Simulation summary

We ran PBEsol on CrP2 (chromium diphosphide) (P-6m2, #187) and found that its lowest optical phonon at the zone centre (negative if imaginary) is 301.8 cm⁻¹.
When Zr2VSi2 (P4/mbm) is calculated with PET-OMat-S (machine-learned potential), the lowest optical phonon at the zone centre (negative if imaginary) is 95.43 cm⁻¹.